Computed values

hybrid DFT (HSE06) predicts that near-interface indium vacancy in a-HfO2/a-In3GaZn2O8 (3.2 Å into the amorphous In3GaZn2O8 from interface 1) (remark: one site in one model; the glass itself may hold the carrier; includes a wider rearrangement of the stack; a broken-symmetry spin state; this method missed its lab check) has a Fermi level above the amorphous In3GaZn2O8 VBM at which charge states +2 and +1 have equal formation energy of 0.16 eV.